{"formula": "TeSe3O", "sg": "P1", "case": "electrons", "xc": "HSE06 + spin-orbit coupling", "Seebeck coefficient at 600 K and a carrier concentration of 1e+18 cm⁻³ [μV K⁻¹]": -714, "Seebeck coefficient at 600 K and a carrier concentration of 1e+19 cm⁻³ [μV K⁻¹]": -516, "Seebeck coefficient at 600 K and a carrier concentration of 1e+20 cm⁻³ [μV K⁻¹]": -319, "Seebeck coefficient at 600 K and a carrier concentration of 1e+21 cm⁻³ [μV K⁻¹]": -128}
{"formula": "low clinoenstatite MgSiO₃", "case": "conduction electrons", "xc": "r2SCAN + spin-orbit coupling", "Seebeck coefficient at 600 K and a carrier concentration of 1e+18 cm⁻³ [μV K⁻¹]": -478, "Seebeck coefficient at 600 K and a carrier concentration of 1e+19 cm⁻³ [μV K⁻¹]": -283, "Seebeck coefficient at 600 K and a carrier concentration of 1e+20 cm⁻³ [μV K⁻¹]": -112}
{"formula": "strontium calcium titanium oxide SrCaTi₂O₆", "sg": "#26", "case": "conduction electrons", "xc": "HSE06 + spin-orbit coupling", "Seebeck coefficient at 600 K and a carrier concentration of 1e+18 cm⁻³ [μV K⁻¹]": -713, "Seebeck coefficient at 600 K and a carrier concentration of 1e+19 cm⁻³ [μV K⁻¹]": -516, "Seebeck coefficient at 600 K and a carrier concentration of 1e+20 cm⁻³ [μV K⁻¹]": -325, "Seebeck coefficient at 600 K and a carrier concentration of 1e+21 cm⁻³ [μV K⁻¹]": -157}
{"formula": "Cu₂AgPSe₄", "sg": "#121", "case": "hole carriers", "xc": "r2SCAN + spin-orbit coupling", "remark": "The undoped crystal's own electrons and holes change the coefficient by 10 μV/K or more up to 10¹⁸ per cm³ at 600 K and up to 10¹⁹ at 900 K, and the second set's often at heavier doping and lower temperature too. Those values, of which some even have their sign reversed, hang on the gap, and on giving electrons and holes the same relaxation time. r2SCAN usually makes a gap too narrow. HSE06 gives these bands a gap of 1.22 eV", "Seebeck coefficient at 600 K and a carrier concentration of 1e+18 cm⁻³ [μV K⁻¹]": 573, "Seebeck coefficient at 600 K and a carrier concentration of 1e+19 cm⁻³ [μV K⁻¹]": 468, "Seebeck coefficient at 600 K and a carrier concentration of 1e+20 cm⁻³ [μV K⁻¹]": 288, "Seebeck coefficient at 600 K and a carrier concentration of 1e+21 cm⁻³ [μV K⁻¹]": 142}
{"formula": "Mg6Se5S", "sg": "C2/m", "case": "electrons", "xc": "HSE06 + spin-orbit coupling", "Seebeck coefficient at 600 K and a carrier concentration of 1e+18 cm⁻³ [μV K⁻¹]": -525, "Seebeck coefficient at 600 K and a carrier concentration of 1e+19 cm⁻³ [μV K⁻¹]": -329, "Seebeck coefficient at 600 K and a carrier concentration of 1e+20 cm⁻³ [μV K⁻¹]": -148}
{"formula": "potassium lithium telluride KLiTe", "sg": "#129", "case": "conduction electrons", "xc": "r2SCAN + spin-orbit coupling", "Seebeck coefficient at 600 K and a carrier concentration of 1e+18 cm⁻³ [μV K⁻¹]": -418, "Seebeck coefficient at 600 K and a carrier concentration of 1e+19 cm⁻³ [μV K⁻¹]": -227, "Seebeck coefficient at 600 K and a carrier concentration of 1e+20 cm⁻³ [μV K⁻¹]": -84}
{"formula": "YSc(AsO4)2", "sg": "I-4m2", "case": "holes", "xc": "HSE06 + spin-orbit coupling", "Seebeck coefficient at 600 K and a carrier concentration of 1e+18 cm⁻³ [μV K⁻¹]": 824, "Seebeck coefficient at 600 K and a carrier concentration of 1e+19 cm⁻³ [μV K⁻¹]": 626, "Seebeck coefficient at 600 K and a carrier concentration of 1e+20 cm⁻³ [μV K⁻¹]": 428, "Seebeck coefficient at 600 K and a carrier concentration of 1e+21 cm⁻³ [μV K⁻¹]": 236}
{"formula": "Al₂(SO₄)(OH)₃Cl·6H₂O", "sg": "#15", "case": "hole carriers", "xc": "r2SCAN + spin-orbit coupling", "remark": "The holes are so heavy that they may hop rather than move in bands, which the calculation assumes", "Seebeck coefficient at 600 K and a carrier concentration of 1e+18 cm⁻³ [μV K⁻¹]": 815, "Seebeck coefficient at 600 K and a carrier concentration of 1e+19 cm⁻³ [μV K⁻¹]": 616, "Seebeck coefficient at 600 K and a carrier concentration of 1e+20 cm⁻³ [μV K⁻¹]": 418, "Seebeck coefficient at 600 K and a carrier concentration of 1e+21 cm⁻³ [μV K⁻¹]": 219}
{"formula": "chalcopyrite BeSiN₂", "case": "hole carriers", "xc": "HSE06 + spin-orbit coupling", "Seebeck coefficient at 600 K and a carrier concentration of 1e+18 cm⁻³ [μV K⁻¹]": 786, "Seebeck coefficient at 600 K and a carrier concentration of 1e+19 cm⁻³ [μV K⁻¹]": 588, "Seebeck coefficient at 600 K and a carrier concentration of 1e+20 cm⁻³ [μV K⁻¹]": 390, "Seebeck coefficient at 600 K and a carrier concentration of 1e+21 cm⁻³ [μV K⁻¹]": 198}
{"formula": "CuYSrSe₂S", "sg": "#63", "case": "hole carriers", "xc": "HSE06 + spin-orbit coupling", "Seebeck coefficient at 600 K and a carrier concentration of 1e+18 cm⁻³ [μV K⁻¹]": 607, "Seebeck coefficient at 600 K and a carrier concentration of 1e+19 cm⁻³ [μV K⁻¹]": 410, "Seebeck coefficient at 600 K and a carrier concentration of 1e+20 cm⁻³ [μV K⁻¹]": 226, "Seebeck coefficient at 600 K and a carrier concentration of 1e+21 cm⁻³ [μV K⁻¹]": 92}
{"formula": "Al₂ZnGeN₄", "sg": "#121", "case": "hole carriers", "xc": "r2SCAN + spin-orbit coupling", "Seebeck coefficient at 600 K and a carrier concentration of 1e+18 cm⁻³ [μV K⁻¹]": 788, "Seebeck coefficient at 600 K and a carrier concentration of 1e+19 cm⁻³ [μV K⁻¹]": 590, "Seebeck coefficient at 600 K and a carrier concentration of 1e+20 cm⁻³ [μV K⁻¹]": 394, "Seebeck coefficient at 600 K and a carrier concentration of 1e+21 cm⁻³ [μV K⁻¹]": 213}
{"formula": "InLiSi₂O₆ clinopyroxene", "case": "hole carriers", "xc": "HSE06 + spin-orbit coupling", "Seebeck coefficient at 600 K and a carrier concentration of 1e+18 cm⁻³ [μV K⁻¹]": 794, "Seebeck coefficient at 600 K and a carrier concentration of 1e+19 cm⁻³ [μV K⁻¹]": 596, "Seebeck coefficient at 600 K and a carrier concentration of 1e+20 cm⁻³ [μV K⁻¹]": 398, "Seebeck coefficient at 600 K and a carrier concentration of 1e+21 cm⁻³ [μV K⁻¹]": 202}
{"formula": "Ag₂SiTe₃", "sg": "#36", "case": "conduction electrons", "xc": "HSE06 + spin-orbit coupling", "Seebeck coefficient at 600 K and a carrier concentration of 1e+18 cm⁻³ [μV K⁻¹]": -590, "Seebeck coefficient at 600 K and a carrier concentration of 1e+19 cm⁻³ [μV K⁻¹]": -397, "Seebeck coefficient at 600 K and a carrier concentration of 1e+20 cm⁻³ [μV K⁻¹]": -226, "Seebeck coefficient at 600 K and a carrier concentration of 1e+21 cm⁻³ [μV K⁻¹]": -84}
{"formula": "barium magnesium phosphide BaMg₂P₂", "sg": "#164", "case": "conduction electrons", "xc": "r2SCAN + spin-orbit coupling", "Seebeck coefficient at 600 K and a carrier concentration of 1e+18 cm⁻³ [μV K⁻¹]": -620, "Seebeck coefficient at 600 K and a carrier concentration of 1e+19 cm⁻³ [μV K⁻¹]": -423, "Seebeck coefficient at 600 K and a carrier concentration of 1e+20 cm⁻³ [μV K⁻¹]": -231, "Seebeck coefficient at 600 K and a carrier concentration of 1e+21 cm⁻³ [μV K⁻¹]": -80}
{"formula": "1T-HfS₂", "case": "hole carriers", "xc": "r2SCAN + spin-orbit coupling", "remark": "The undoped crystal's own electrons and holes change the coefficient by 10 μV/K or more up to 10¹⁸ per cm³ at 900 K, and the second set's often at heavier doping and lower temperature too. Those values hang on the gap, and on giving electrons and holes the same relaxation time. r2SCAN usually makes a gap too narrow. HSE06 gives these bands a gap of 1.84 eV", "Seebeck coefficient at 600 K and a carrier concentration of 1e+18 cm⁻³ [μV K⁻¹]": 651, "Seebeck coefficient at 600 K and a carrier concentration of 1e+19 cm⁻³ [μV K⁻¹]": 452, "Seebeck coefficient at 600 K and a carrier concentration of 1e+20 cm⁻³ [μV K⁻¹]": 256, "Seebeck coefficient at 600 K and a carrier concentration of 1e+21 cm⁻³ [μV K⁻¹]": 95}
{"formula": "ordered Ba₀.₂Sr₀.₈O", "sg": "#12", "case": "hole carriers", "xc": "HSE06 + spin-orbit coupling", "Seebeck coefficient at 600 K and a carrier concentration of 1e+18 cm⁻³ [μV K⁻¹]": 813, "Seebeck coefficient at 600 K and a carrier concentration of 1e+19 cm⁻³ [μV K⁻¹]": 615, "Seebeck coefficient at 600 K and a carrier concentration of 1e+20 cm⁻³ [μV K⁻¹]": 418, "Seebeck coefficient at 600 K and a carrier concentration of 1e+21 cm⁻³ [μV K⁻¹]": 226}